DFT results

LDA predicts that the (0001) surface of Hf (P6/mmm) (16.2 Å film) has a mean nearest-neighbour distance of 2.843 angstrom, a film thickness t from the outermost nuclear positions of 14.78 angstrom and a shortest nearest-neighbor distance of 2.806 angstrom.

GGA-PBE gives the (100) surface of α-CdSO4 (Pmn21) (9.9 Å film) a mean nearest-neighbour distance of 1.623 angstrom, a film thickness t from the outermost nuclear positions of 8.921 angstrom and a shortest nearest-neighbor distance of 1.486 angstrom.

r2SCAN+D3(BJ) predicts that a two-dimensional (2D) nanosheet of monoclinic Ga2SeS (C2/m, No. 12) (2 layers) has a mean nearest-neighbour distance of 2.365 angstrom, a thickness between the outermost atoms of 12.75 angstrom and an average interlayer distance d of 7.940 angstrom.

GGA-PBE gives the (010) surface of Nb2W3 (Fmmm) (6.8 Å film) a mean nearest-neighbour distance of 2.749 angstrom, a film thickness t from the outermost nuclear positions of 4.651 angstrom and a shortest nearest-neighbor distance of 2.707 angstrom.